{"compound": "niobium tungsten chromium nitride (NbW₄CrN₆)", "space_group": "No. 187", "system": "ferromagnetically ordered", "method": "r²SCAN", "net magnetic moment μ [μB per atom]": 0.28}
{"compound": "Ba3V2O3S4", "space_group": "P63", "method": "BEEF-vdW", "net magnetic moment μ [μB per atom]": 0.17}
{"compound": "intermetallic FeCoPd₄Ni₅", "space_group": "No. 8", "system": "-1.5% (001) biaxial strain", "method": "HSE06", "net magnetic moment μ [μB per atom]": 1.02}
{"compound": "intermetallic MnCo", "space_group": "No. 221", "system": "+4.5% [001] uniaxial strain", "method": "MS1", "net magnetic moment μ [μB per atom]": 2.05}
{"compound": "yttrium cobalt aluminum boride (Y₂Co₆Al₃B)", "space_group": "No. 187", "method": "optB88-vdW", "remark": "doubtful", "net magnetic moment μ [μB per atom]": 0.00}
{"compound": "intermetallic Pt₇Ni₅", "space_group": "No. 25", "method": "rev-vdW-DF2", "net magnetic moment μ [μB per atom]": 0.41}
{"compound": "intermetallic MnFe₈Pd₃", "space_group": "No. 47", "method": "HSE06", "net magnetic moment μ [μB per atom]": 2.54}
{"compound": "ZrVS3Se", "space_group": "Pm", "system": "+1.5% uniaxial strain along [010], other dimensions held", "method": "r2SCAN+rVV10", "net magnetic moment μ [μB per atom]": 0.17}
{"compound": "chromium iridium germanide (CrIr₂Ge)", "space_group": "No. 225", "method": "TM", "net magnetic moment μ [μB per atom]": 1.00}
{"compound": "lanthanum neodymium tin oxide (LaNd₂SnO)", "space_group": "No. 123", "system": "-2% (001) biaxial strain", "method": "HISS", "remark": "doubtful: the cells may be in different spin or electronic states, so their differences needn't come from the stated change", "net magnetic moment μ [μB per atom]": 1.36}
{"compound": "intermetallic Nb₂Co₈NiGa", "space_group": "No. 156", "method": "GGA-PBEsol", "net magnetic moment μ [μB per atom]": 0.30}
{"compound": "intermetallic Mn₂NiGa₃", "space_group": "No. 123", "method": "GGA-PBEsol", "net magnetic moment μ [μB per atom]": 0.74}